We ran GGA-PBEsol on CoNb₃S₆ (space group P6₃22) and found that its density of electronic states g(E) within roughly 0.4 eV on either side of the Fermi level is 0.495 states/eV per atom.